Calculated properties

At the r²SCAN+rVV10//rev-vdW-DF2 level, the reaction Sc(CH3CH(CH2)CH3)Cp2* → ScCp2* + CH3CH(CH2)CH3* on Al/Sc-terminated Al3Sc(111) (remark: the same calculation in rev-vdW-DF2 missed its lab check; a pose with a barely broken bond is lower) shows an activation barrier from the adsorbed reactant of 0.27 eV. At the optB88-vdW//rev-vdW-DF2 level, the reaction Mo(EtCp)2* → Mo(cyclo[C(CH2CH2)CHCHCHCH])(EtCp)* + H* on Mo(110) (remark: the same calculation in rev-vdW-DF2 missed its lab check) shows an activation barrier from the adsorbed reactant of 0.82 eV. At the r²SCAN+rVV10//rev-vdW-DF2 level, the reaction cyclo[CH(O)CH2CH2CHCHCH2CH2CH]* → cod* + O* on Ru(0001) (cod: 1,5-cyclooctadiene) (remark: the same calculation in rev-vdW-DF2 missed its lab check) shows an activation barrier from the adsorbed reactant of 0.82 eV. According to r²SCAN+rVV10//rev-vdW-DF2, the reaction MoO(OH)Cl2* → MoO(OH)Cl* + Cl* on Mo/N-terminated β-Mo2N(001) (remark: the same calculation in rev-vdW-DF2 missed its lab check) has an activation barrier from the adsorbed reactant of 0.52 eV. According to RPBE//rev-vdW-DF2, the reaction IrCp(CO)* → Ir(CO)* + (Cp)* on Ir(111) has an activation barrier from the adsorbed reactant of 1.03 eV. At the r²SCAN+rVV10//rev-vdW-DF2 level, H2O2_ad → 2 OH_ad on Rh(111) (remark: the same calculation in rev-vdW-DF2 missed its lab check; the saddle is mainly another motion than the bond's breaking; the slab's lower magnetic state isn't used) shows an activation barrier from the adsorbed reactant of 0.04 eV and an energy of the transition state relative to the gas-phase reactant of -0.75 eV. According to rev-vdW-DF2, splitting of chemisorbed SiCl2CH3 into adsorbed SiClCH3 and a chlorine adatom on Si-terminated CoSi2(111) (remark: this method missed its lab check) has an activation barrier from the adsorbed reactant of 0.22 eV. At the RPBE//rev-vdW-DF2 level, the reaction AlH3(N(CH3)3)* → AlH3* + N(CH3)3* on Al/Ni-terminated NiAl(110) precovered with 2.4 acac per nm² (1.64 nm² cell, acac: acetylacetonate) shows an activation barrier from the adsorbed reactant of 0.12 eV and an energy of the transition state relative to the gas-phase reactant of 0.21 eV.